Computed values

1. free-standing (100) slab of antipolar orthorhombic (Pbca) Hf<sub>0.5</sub>Zr<sub>0.5</sub>O<sub>2</sub> with 4 cation layers, clean slab, Hf and Zr on alternating planes, indexed to a 10.0 × 5.2 × 5.1 Å bulk cell: HSE06 on r2SCAN+rVV10 geometries (remark: not checked against measurements; it may have no barrier to the lower form; only metastable) E<sub>surf</sub> (mean of both faces) 1.84 J/m², excess energy over the monoclinic bulk crystal (space group P21/c) 815.5 meV per cation, absolute difference in E<sub>vac</sub> between the top and bottom surfaces 0.00 eV
2. a free-standing (010) film of 6 cation layers cut from antipolar orthorhombic (Pbca) HfO2, indexed on a 10.0 × 5.2 × 5.0 Å cell, with 2 HF taken up on each face per 50 Å² cell: PBEsol on r2SCAN+rVV10 geometries (remark: not checked against measurements) E<sub>surf</sub> (mean of both faces, relative to the crystal and free HF at 0 K) 0.16 J/m², E<sub>form</sub> from bulk monoclinic P21/c and free molecular HF at 0 K 84.4 meV per cation, bulk energy of the parent phase with respect to monoclinic P21/c bulk 42.3 meV per cation